Calculated properties

formula & space group & theory & result \\
\hline
monoclinic Bi$_2$Cu$_3$O$_8$ (bismuth copper oxide) & P2$_1$/c, no. 14 & r2SCAN meta-GGA & elastic constant (C46) -1.8 GPa \\
C5H12ClN3O2 & P21 & r2SCAN+rVV10 shifted to the HSE06 gap & onset of direct absorption at 1 per μm 6.14 eV; calculated onset above band gap 0.06 eV; onset of direct absorption at 10 per μm 6.79 eV; direct absorption at 589 nm 0.00 per μm; efficiency of an ideal solar cell 0.5 μm thick by direct absorption 0.0 % \\
(N2)(AsF5) & P1 & r2SCAN+rVV10 & electron mass (at 7° from [10−1]) 1.4 m_e; electron mass (at 11° from [111]) 1.8 m_e; electron mass (at 24° from [01−1]) 2.0 m_e \\
rhombohedral KHoS$_2$ (potassium holmium sulfide) & R-3m, no. 166 & r2SCAN+rVV10 & shear modulus 33.4 GPa; Young's modulus 82.2 GPa; Poisson ratio 0.23; density 4.43 g/cm³; hydrostatic bulk modulus 50.8 GPa; universal anisotropy index 0.53 \\
SrGa7 & C2/m & r2SCAN meta-GGA & absorption of a small sphere in water (400 to 700 nm) 8.4 μm²/μm³; absorption of a small sphere in water (700 to 1350 nm) 2.4 μm²/μm³ \\
monoclinic LiPuBr$_3$ (lithium plutonium bromide) & P2$_1$/m, no. 11 & r2SCAN+rVV10 & calculated least direct gap 0.33 eV; calculated band gap with spin-orbit coupling 0.28 eV \\
tetragonal Mg-Ag compound Mg$_5$Ag$_3$ & I4/mmm, no. 139 & r2SCAN meta-GGA & interband ε2 (3 eV) 6.1; interband ε2 (5 eV) 1.4 \\
orthorhombic Pd-Cu-Al compound Pd$_3$Cu$_3$Al$_2$ & Pmmm, no. 47 & r2SCAN meta-GGA & shear modulus 65.3 GPa; Young's modulus 174 GPa; Poisson ratio 0.33; density 8.83 g/cm³; hydrostatic bulk modulus 169 GPa; universal anisotropy index 1.1 \\
monoclinic PtGe$_2$ (platinum germanide) & P2$_1$/c, no. 14 & r2SCAN meta-GGA & unscreened plasma energy of free electrons 4.92 eV; least unscreened plasma energy over polarisations 4.11 eV; lowest plasmon 18.01 eV; plasmonic quality −ε1/ε2 at 633 nm 0.04; sunlight absorbed by an opaque piece 40 %; daylight through a 10 nm film 31 % \\
tetragonal Y$_4$ZrSb$_5$ (yttrium zirconium antimonide) & I4/mmm, no. 139 & r2SCAN+rVV10 & interband ε2 (0.5 eV) 19; interband ε2 (0.75 eV) 12; interband ε2 (1 eV) 12; interband ε2 (1.25 eV) 11; interband ε2 (1.5 eV) 12; interband ε2 (2 eV) 11 \\
La6Sn2C & Fm-3m & r2SCAN meta-GGA & calculated band gap 0.0 eV \\
monoclinic Ca-Mg-Zn compound Ca$_2$Mg$_3$Zn$_4$ & C2/m, no. 12 & r2SCAN meta-GGA & resistivity times mean free path along worst axis 16.3 ×10⁻¹⁶ Ω m² \\